First-principles data

PBEsol run on Te diffusion along the coincidence interface of Rh(111) with Al-terminated α-Al2O3(0001), matched at 3:1 surface cells, rotated by 30°, Al2O3 strained by -2.2% and -2.2% (remark: the same calculation in r2SCAN missed its lab check; an idealized interface; the cell's two interfaces act on each other across the thin layer) finished: Te_Rh–V_Rh pair migration barrier along [-101] = 2.10 eV, Te_Rh–V_Rh pair migration barrier along [1-21] = 2.10 eV